Computed values

Compound  Space group  System  Method  Result
sinoite (Si2N2O)  -  Al_{Si}–V_{O} center, charge +1, C1 symmetry, atom: the defect's Al, with 3 N as neighbours  PBEsol at r2SCAN's lattice  Einstein frequency along the stiffest axis (all other atoms fixed) 634 cm-1
4H-SiC  -  B_{Si}–Cl_{C} center, 4H polytype, charge 0, C1 symmetry, atom: the defect's B, with 3 C as neighbours  PBEsol at r2SCAN's lattice  Einstein frequency along the stiffest axis (all other atoms fixed) 754 cm-1
α-quartz SiO2  P3221  B on Si's site next to F on O's site, charge 0, C1 symmetry, atom: the defect's F, with 1 Si as neighbours  r2SCAN  Einstein frequency along the stiffest axis (all other atoms fixed) 714 cm-1; middle principal Einstein frequency of the atom with the rest of the lattice held fixed 245 cm-1; Einstein wavenumber along the softest principal axis (all other atoms fixed) 219 cm-1
beta-Si3N4  -  Ge_{Si}–O_{N} center, charge -1, Cs symmetry, atom: the defect's O, with 2 Si as neighbours  HSE06 at r2SCAN's lattice  Einstein frequency along the stiffest axis (all other atoms fixed) 899 cm-1